Computed values

Calculations on Ti₂BrCl₃ [Pmn2₁] with r2SCAN+U+rVV10 shifted to the HSE06 gap yield a n(0) of 1.91, an ion-clamped dielectric constant of 3.65, an optical constant n at 589 nm of 1.98, a static electronic birefringence of 0.134, a birefringence (λ = 589 nm) of 0.209 and a constringence of 11. With r2SCAN meta-GGA, we obtain for InZr4N3 [P63/mmc] an absorption cross section per unit volume of a small sphere in water from 400 to 700 nm of 20 μm²/μm³ and an absorption cross section per unit volume of a small sphere in water from 700 to 1350 nm of 3.7 μm²/μm³. With r2SCAN meta-GGA, we obtain for LiCaNpN₃ [P2₁/m] a mean atomic volume of 14.3 Å³ per atom. With r2SCAN+rVV10, we obtain for C₁₃H₁₅ClN₂O₆ [P2₁] a N 2p orbital occupancy per atom of 2.8, an occupied N 2p band centre relative to the VBM of -6.09 eV, a Cl 3p orbital occupancy per atom of 5.0 and an occupied Cl 3p band centre relative to the VBM of -2.99 eV. With r2SCAN meta-GGA, we obtain for ScTiCu [P4/nmm] a Curie temperature of 20 K, a magnetic transition temperature from mean-field theory (MFT) of 28 K, a Weiss temperature of 28 K and a magnon bandwidth of 90 meV. With r2SCAN+rVV10, we obtain for SrAsS₃ [P2₁/c] a density of states effective mass for electrons of 2.6 m_e, a Nc at 300 K of 1.1e+20 cm⁻³, a spacing of the two lowest CBs of 0.13 eV, a hole effective mass of 2.4 m_e, an effective hole mass for density of states calculations of 5.2 m_e and a NV (300 K) of 3e+20 cm⁻³. Calculations on Pt₅GaAs [P4/mmm] with r2SCAN meta-GGA (remark: metallic, and in good metals electrons carry most of the heat) yield a ratio of bulk to shear moduli (K/G) of 3.27, a P-wave velocity VP of 4.25 km s⁻¹, a transverse wave speed cT of 1.98 km s⁻¹, an average sound velocity of 2.23 km s⁻¹, a Debye temperature TD of 265 K and a minimum lattice contribution to the thermal conductivity of 0.73 W m⁻¹ K⁻¹. Calculations on Sr₅Al₂F₁₆ [Ccce] with r2SCAN meta-GGA yield an average electron effective mass of 0.59 m_e. Calculations on Ti2PtCu [P21/m] with r2SCAN meta-GGA yield a second-order elastic constant C11 of 267 GPa, a second-order elastic constant C12 of 122 GPa, a second-order elastic constant C13 of 117 GPa, a second-order elastic constant C22 of 305 GPa, a second-order elastic constant C23 of 109 GPa and a second-order elastic constant C33 of 221 GPa. Calculations on Na₂Cr₂As₂H [I4/mmm] with r2SCAN meta-GGA yield a formation energy per atom of -0.50 eV atom⁻¹. With r2SCAN meta-GGA, we obtain for Fe₂Pt₃Cu [P4/mmm] an unscreened Drude plasma energy of 6.65 eV, a lowest of the three principal unscreened plasma energies of 5.88 eV, a −ε1/ε2 at 633 nm of 0.15, a percentage of solar radiation absorbed by an opaque slab of 35 %, a luminous transmittance T_lum for a 10 nm thin film of 17 % and a hyperbolic spectral bandwidth Δ(ħω) of 0.00 eV. With r2SCAN+rVV10, we obtain for KZnAuSe₂ [Cmme] an average Bader charge of K of 0.85 e, an average Bader charge of Zn of 0.79 e, an average Bader charge of Au of -0.08 e and an average Bader charge of Se of -0.78 e. Calculations on Y₆PoO₁₂ [R-3] with HSE06 hybrid DFT yield a calculated energy band gap of 2.83 eV. With r2SCAN meta-GGA, we obtain for Ca₄Rh₇P₆ [Im-3m] a lightness (L*) of 80, a CIELAB red-green coordinate a* of -6, a CIELAB b* of 8 and a chroma (C*ab) of 10. Calculations on Li₅Fe₅Si₇O₂₄ [P1] with r2SCAN+U yield a mean atomic volume of 13.7 Å³ per atom. With r2SCAN meta-GGA, we obtain for Hf₃TiRh₄ [P4/mmm] an absorption cross section per unit volume of a small sphere in water from 400 to 700 nm of 16 μm²/μm³ and an absorption cross section per unit volume of a small sphere in water from 700 to 1350 nm of 7.2 μm²/μm³. With HSE06 hybrid DFT, we obtain for Sr₂CaCu₃O₆ [P4/mmm] a largest unsigned sphere-projected magnetic moment among copper sites of 0.57 μB. With r2SCAN meta-GGA, we obtain for LaCuGe [P6₃/mmc] an absorption cross section per unit volume of a small sphere in water from 400 to 700 nm of 15 μm²/μm³ and an absorption cross section per unit volume of a small sphere in water from 700 to 1350 nm of 4.9 μm²/μm³. Calculations on CaAu2Zn2Ga2 [R-3m] with r2SCAN meta-GGA yield an absorption cross section per unit volume of a small sphere in water from 400 to 700 nm of 22 μm²/μm³ and an absorption cross section per unit volume of a small sphere in water from 700 to 1350 nm of 4.1 μm²/μm³. With r2SCAN+U+rVV10 shifted to the HSE06 gap, we obtain for HgMnCl₆ [R-3m] a n(0) of 1.92, an ion-clamped dielectric constant of 3.70, an optical constant n at 589 nm of 2.52, a static electronic birefringence of 0.031, a birefringence (λ = 589 nm) of 0.560 and an E_onset (direct absorption, α = 1/μm) of 2.00 eV. Calculations on Ba5RhP [P21/m] with r2SCAN+rVV10 yield a Ba 5p orbital occupancy per atom of 6.0, a Ba 5p-band center vs. EF (occupied states) of -14.24 eV, a Rh 4d orbital occupancy per atom of 9.0, a Rh 4d-band center vs. EF (occupied states) of -1.76 eV, a P 3p orbital occupancy per atom of 5.0 and a P 3p-band center vs. EF (occupied states) of -2.01 eV. With r2SCAN meta-GGA, we obtain for YTiSi [P4/nmm] a formation energy per atom of -0.74 eV atom⁻¹. With r2SCAN meta-GGA, we obtain for Ta₂CrFe [Fm-3m] a bulk modulus of 232 GPa. With HSE06 hybrid DFT, we obtain for RbLaTe4 [P4/nbm] a calculated energy band gap of 1.00 eV.